Crystal  Case  Theory  Remark  Computed mean energy of the lowest majority-spin impurity band in the gap (above the valence band edge) [eV]  Computed bottom of the lowest majority-spin impurity band in the gap (above the valence band edge) [eV]  Computed top of the lowest majority-spin impurity band in the gap (above the valence band edge) [eV]  Electron filling of the lowest-lying majority-spin impurity band within the bandgap [%]  Share on Ga of the lowest majority-spin impurity band in the gap [%]  Share on Ga's neighbors of the lowest majority-spin impurity band in the gap [%]
4H-SiC (P63mc) with Ga on 6.25% of the C sites (3.0×10²¹ cm⁻³)  periodic array of neutral dopants, site beside 4 Si (hexagonal), at the undoped r2SCAN lattice, site symmetry 3m, no spin-orbit coupling  LAK on r2SCAN geometries  not checked against measurements; another form is close in energy, and other methods may prefer it; the valence band edge is ill-defined  0.91  0.51  2.37  97  34  27